Computed values

CoNiAl2 [Pmma]
functional: r²SCAN
electronic DOS in a window of about ±0.2 eV centered on the Fermi energy: 0.540 states/eV per atom